According to DFT-r2SCAN, Heusler Co$_2$TiAl has an average Bader charge of Co of -1.53 e, an average Bader charge of Ti of 1.37 e and an average Bader charge of Al of 1.70 e. At the DFT-r2SCAN level, Sr$_2$Zn$_4$GaSi$_3$ [P-4m2, no. 115] shows an average Bader charge of Sr of 1.37 e, an average Bader charge of Zn of -0.05 e, an average Bader charge of Ga of -0.21 e and an average Bader charge of Si of -0.78 e. At the r²SCAN+rVV10 level, C8H7N5O2 [P-1] shows an average Bader charge of C of 0.20 e, an average Bader charge of H of 0.11 e, an average Bader charge of O of -0.50 e and an average Bader charge of N of -0.27 e. According to r²SCAN+rVV10, Ba$_3$IrPt [R-3m, no. 166] has an average Bader charge of Ba of 0.88 e, an average Bader charge of Ir of -0.93 e and an average Bader charge of Pt of -1.70 e. According to DFT-r2SCAN, Y$_{11}$Rh$_4$In$_9$ [Cmmm, no. 65] has an average Bader charge of Y of 1.53 e, an average Bader charge of Rh of -1.73 e and an average Bader charge of In of -1.10 e. At the DFT-r2SCAN level, Y$_2$ScZn$_3$ [P-3m1, no. 164] shows an average Bader charge of Y of 1.49 e, an average Bader charge of Sc of 1.43 e and an average Bader charge of Zn of -1.47 e. At the DFT-r2SCAN level, La$_3$ON$_2$ [Immm, no. 71] shows an average Bader charge of La of 1.72 e, an average Bader charge of O of -1.46 e and an average Bader charge of N of -1.85 e. At the r²SCAN+rVV10 level, Rb2CeSc2Se6 [C2/m] shows an average Bader charge of Rb of 0.81 e, an average Bader charge of Ce of 1.85 e, an average Bader charge of Sc of 1.82 e and an average Bader charge of Se of -1.18 e. According to r²SCAN+rVV10, Ag$_3$IrBr$_7$ [Cm, no. 8] has an average Bader charge of Ag of 0.54 e, an average Bader charge of Ir of 0.73 e and an average Bader charge of Br of -0.34 e. According to DFT-r2SCAN, calcium metatantalate [Pnma, no. 62] has an average Bader charge of Ca of 1.65 e, an average Bader charge of Ta of 3.04 e and an average Bader charge of O of -1.29 e. According to DFT-r2SCAN, DyNi2Si2 [No. 139] has an average Bader charge of Dy of 1.63 e, an average Bader charge of Ni of -0.60 e and an average Bader charge of Si of -0.21 e. According to DFT-r2SCAN, Sc$_2$Ni [P-62m, no. 189] has an average Bader charge of Sc of 1.31 e and an average Bader charge of Ni of -2.62 e.